First-principles data

At the the mean of r2SCAN and BEEF-vdW level, O2 on a monolayer of Re on Ir(111) at -3.6% strain, with oxygen at 3/4 ML (remark: may be unconverged) shows a work function before O2 arrives of 6.37 eV.
At the BEEF-vdW (Quantum ESPRESSO) level, O2 on 1/2 ML O/Co(0001) (remark: may be unconverged) shows a work function before O2 arrives of 6.56 eV.
According to BEEF-vdW (Quantum ESPRESSO), O2 on 3/4 ML O/Os(0001) (remark: may be unconverged) has a work function before O2 arrives of 6.36 eV.